Calculated properties

According to ωB97X-D3(BJ), gaseous Nb(SiH2Br)Br4 has a dipole moment of 1.88 D.
At the scalar-relativistic r²SCAN level, a pair of neutral Ne and Pt atoms in vacuum (sign convention: + for a positive Pt end, state: lowest found) shows a dipole moment (0.6 Å apart) of 0.03 D, a dipole moment (0.7 Å apart) of -1.69 D, a dipole moment (0.8 Å apart) of -2.96 D, a dipole moment (0.9 Å apart) of -4.24 D, a dipole moment (1 Å apart) of -4.47 D and a dipole moment (1.1 Å apart) of -3.92 D.
At the scalar-relativistic r²SCAN level, a pair of neutral He and Al atoms in vacuum (sign convention: + for a positive Al end, state: lowest found) shows a dipole moment (0.05 Å apart) of 0.06 D, a dipole moment (0.07 Å apart) of 0.17 D, a dipole moment (0.1 Å apart) of 0.21 D, a dipole moment (0.125 Å apart) of 0.12 D, a dipole moment (0.15 Å apart) of 0.02 D and a dipole moment (0.2 Å apart) of -0.10 D.
According to ωB97X-D3(BJ), gaseous TaHI4 has a dipole moment of 0.78 D.
According to PBE0-D3(BJ), gaseous Al(CH3)ClI has a dipole moment of 1.88 D, a HOMO energy of -7.84 eV, a calculated HOMO-LUMO gap of 6.61 eV, a zero-point energy of 100.0 kJ/mol and a standard entropy at 298 K of 367 J/(mol K).
According to ωB97M-V without VV10//ωB97X-D3(BJ), gaseous ZrCpH (name: (cyclopentadienyl)hydridozirconium) has a dipole moment of 2.71 D.
At the ωB97X-D3(BJ) level, gaseous Hf(CH2SiH2CH2SiH2(cyclo[CHCHCHCHCH]))(CH3)2Cp shows a dipole moment of 1.75 D.
According to PBE0-D3(BJ), gaseous Zr(iBu)(OMe)3 has a dipole moment of 1.73 D, a HOMO energy of -6.43 eV, a calculated HOMO-LUMO gap of 6.11 eV, a zero-point energy of 640.8 kJ/mol, a standard entropy at 298 K of 595 J/(mol K) and a harmonic wavenumber of the strongest infrared band of 1209 cm-1.
At the ωB97M-V without VV10//ωB97X-D3(BJ) level, gaseous NbF3 (name: niobium trifluoride) (remark: a ground state's spin is unsure) shows a dipole moment of 1.14 D.
According to scalar-relativistic r²SCAN, an isolated pair of neutral Si and Ni atoms (lowest electronic state found, positive if the Ni end is positive) has a dipole moment (0.2 Å apart) of -5.74 D, a dipole moment (0.25 Å apart) of -4.20 D, a dipole moment (0.3 Å apart) of -3.99 D, a dipole moment (0.35 Å apart) of -2.33 D, a dipole moment (0.4 Å apart) of 0.09 D and a dipole moment (0.45 Å apart) of -0.08 D.
At the ωB97M-V without VV10//ωB97X-D3(BJ) level, gaseous VI4 (name: vanadium tetraiodide) shows a dipole moment of 0.00 D.
According to ωB97M-V without VV10//ωB97X-D3(BJ), gaseous Mo(O)H2 (name: dihydridooxomolybdenum) has a dipole moment of 1.16 D.
At the ωB97M-V without VV10//ωB97X-D3(BJ) level, gaseous GaMe2(iBu) (name: isobutyldimethylgallium) shows a dipole moment of 0.15 D.
According to ωB97X-D3(BJ), gaseous Zn(CH3CH)(C2H5) has a dipole moment of 0.43 D.
According to ωB97M-V without VV10//ωB97X-D3(BJ), gaseous InFI2 (name: fluorodiiodoindium) has a dipole moment of 1.95 D.
At the scalar-relativistic r²SCAN level, a pair of neutral C and Ba atoms in vacuum (sign convention: + for a positive Ba end, state: lowest found) shows a dipole moment (0.15 Å apart) of 2.92 D, a dipole moment (0.2 Å apart) of 2.74 D, a dipole moment (0.25 Å apart) of 2.44 D, a dipole moment (0.3 Å apart) of 5.21 D, a dipole moment (0.35 Å apart) of 4.76 D and a dipole moment (0.4 Å apart) of 4.33 D.
According to scalar-relativistic r²SCAN, a pair of neutral As and Zr atoms in vacuum (sign convention: + for a positive Zr end, state: lowest found) has a dipole moment (2.2 Å apart) of 5.10 D.
At the ωB97X-D3(BJ) level, gaseous WCl4 shows a dipole moment of 0.00 D.
According to PBE0-D3(BJ), gaseous MoCl5I has a dipole moment of 1.07 D, a HOMO energy of -8.19 eV, a calculated HOMO-LUMO gap of 2.46 eV, a zero-point energy of 19.0 kJ/mol, a standard entropy at 298 K of 446 J/(mol K) and a harmonic wavenumber of the strongest infrared band of 387 cm-1.
According to ωB97X-D3(BJ), gaseous AlH2(iPr-amd) (iPr-amd: N,N'-diisopropylacetamidinate) has a dipole moment of 4.57 D.
According to ωB97M-V without VV10//ωB97X-D3(BJ), gaseous ZnEt(nPr) (name: ethyl(propyl)zinc) has a dipole moment of 0.27 D.
According to PBE0-D3(BJ), gaseous ZnMeBr has a dipole moment of 2.35 D, a HOMO energy of -8.16 eV, a calculated HOMO-LUMO gap of 7.35 eV, a zero-point energy of 95.7 kJ/mol, a standard entropy at 298 K of 301 J/(mol K) and a harmonic wavenumber of the strongest infrared band of 714 cm-1.
At the ωB97X-D3(BJ) level, gaseous Cr(OH)2Cl2 shows a dipole moment of 1.85 D.
At the PBE0-D3(BJ) level, gaseous Zr(OMe)4(PH3) shows a dipole moment of 1.58 D, a HOMO energy of -7.28 eV, a calculated HOMO-LUMO gap of 6.88 eV, a zero-point energy of 499.7 kJ/mol, a standard entropy at 298 K of 626 J/(mol K) and a harmonic wavenumber of the strongest infrared band of 1209 cm-1.
At the PBE0-D3(BJ) level, gaseous ReBr5 shows a dipole moment of 0.01 D, a HOMO energy of -7.50 eV, a calculated HOMO-LUMO gap of 2.93 eV, a zero-point energy of 11.6 kJ/mol, a standard entropy at 298 K of 452 J/(mol K) and a harmonic wavenumber of the strongest infrared band of 249 cm-1.
According to scalar-relativistic r²SCAN, a pair of neutral Br and Kr atoms in vacuum (sign convention: + for a positive Kr end, state: lowest found) has a dipole moment (0.7 Å apart) of 0.67 D, a dipole moment (0.8 Å apart) of 0.72 D, a dipole moment (0.9 Å apart) of 0.77 D, a dipole moment (1 Å apart) of 0.81 D, a dipole moment (1.1 Å apart) of -0.05 D and a dipole moment (1.2 Å apart) of 0.06 D.
At the ωB97X-D3(BJ) level, gaseous Al(SiF2CH3)(CH3)Cl shows a dipole moment of 0.70 D.
According to rev-vdW-DF2, gaseous Ti(C13H21)(Me)3 (C13H21 has SMILES CC(C)(C)c1cc[c-](C(C)(C)C)c1) (from the crystal with space group P21/c, 4 formula units per primitive cell, hypothetical packing copied from the Hf analogue) has a dipole moment of 1.80 D and a mean Ti-C bond length of 2.287 Å.
At the scalar-relativistic r²SCAN level, a pair of neutral Ne and Si atoms in vacuum (sign convention: + for a positive Si end, state: lowest found) shows a dipole moment (0.1 Å apart) of -0.81 D, a dipole moment (0.125 Å apart) of -1.42 D, a dipole moment (0.15 Å apart) of -1.79 D, a dipole moment (0.2 Å apart) of -2.33 D, a dipole moment (0.25 Å apart) of -2.77 D and a dipole moment (0.3 Å apart) of -3.11 D.
At the ωB97M-V without VV10//ωB97X-D3(BJ) level, gaseous GeI3 (name: triiodogermyl radical) shows a dipole moment of 0.57 D.
At the PBE0-D3(BJ) level, gaseous Bi(tBu)3 shows a dipole moment of 0.32 D, a HOMO energy of -5.91 eV, a calculated HOMO-LUMO gap of 5.62 eV, a zero-point energy of 953.0 kJ/mol, a standard entropy at 298 K of 574 J/(mol K) and a harmonic wavenumber of the strongest infrared band of 3001 cm-1.
At the ωB97M-V without VV10//ωB97X-D3(BJ) level, gaseous InCl3(py) (name: trichloro(pyridine)indium) shows a dipole moment of 8.67 D.